Calculated properties

Mo3Nb2Ti in P4/mmm, tetragonal
functional: r²SCAN
cell volume per atom: 16.4 Å³ per atom

3C-Ag, -1.5% equibiaxial strain in (111)
functional: r²SCAN
e-ph resistivity at room temperature (I ∥ ab): 1.613 uOhm cm
phonon contribution to the c-axis resistivity at room temperature: 1.712 uOhm cm
λ: 0.132
conduction-electron mean free path at room temperature: 52.96 nm
measured: unstrained Ag (Fm-3m): resistivity 1.59 μΩ cm (DC), electron–phonon coupling constant 0.1 (empirical, from tunnelling, Tc and specific heat); unstrained Ag (cubic, Fm-3m): resistivity 1.59 μΩ cm (293 K)

GaP in P-6m2, hexagonal
functional: HSE
density of states N(E) averaged over approximately EF ± 0.2 eV: 0.298 states/eV per atom
Fermi-surface average of vF: 13.10 10⁵ m/s

rocksalt SrO, uniaxial ε_[110] = +1%, ε⊥ = 0
functional: r²SCAN
mean NN distance: 2.585 Å
minimum first-shell distance around Sr: 2.585 Å
distance from Sr to its farthest first-shell neighbor: 2.598 Å

GaIn2Ag3O6 in C2/m, monoclinic
functional: GGA-PBEsol
cell volume per atom: 13.7 Å³ per atom

B1 AlN, +1.6% uniaxial deformation along [111]
functional: GGA-PBEsol
total energy per atom referenced to zero strain: 4.315 meV per atom
uniaxial stress (tension positive): 10.48 GPa

ZrTiC in Pmmn
functional: r²SCAN
cell volume per atom: 15.3 Å³ per atom

HgSr2O3 in I4/mmm, tetragonal
functional: SevenNet-l3i5+D3(BJ) (machine-learned potential)
cell volume per atom: 16.4 Å³ per atom